Formula	Space group	System	Theory	Remark	e²qQ/h (⁹¹Zr) [MHz]
monoclinic zirconium oxide	-	Nb–F defect pair (Nb_{Zr}–F_{O}), charge +1, spin 1/2, on the O site with 3 Zr at a mean 2.09 Å, about C1 symmetry, nucleus: Zr with 7 O at 2.05 to 2.26 Å, 3.4 Å from the atom with the most spin	r2SCAN on HSE06 geometries	not checked against measurements	-26.2
HZO	Pc, #7	Si–La defect pair (Si_{Hf}–La_{Zr}), polar orthorhombic phase, Hf and Zr in alternate (001) planes, charge 0, spin 1/2, about C1 symmetry, nucleus: Zr with 7 O at 2.03 to 2.41 Å, 2.05 Å from the atom with the most spin	PBEsol on HSE06 geometries	a lower, rearranged state exists; the sign means little, as η is near 1	-30.0